formula  system  theory  remark  overall free-energy barrier ΔG‡ (25 °C, largest climb from the reactants or any earlier minimum) [kJ/mol]
the aqueous cleavage of the Ge-Si bond of GeH2(OH)-SiH3 (a cluster model of SiGe) by F⁻  3 further explicit waters, etchant at 1 mol/L, an alternative to the lowest path found, direct path with no adduct  ωB97M-V/SMD//B3LYP-D4  this method missed its lab check; rough, as a constrained structure stands in for a saddle; ωB97M-V's barriers for Ge and SiGe are far above those from measured etch rates  136.4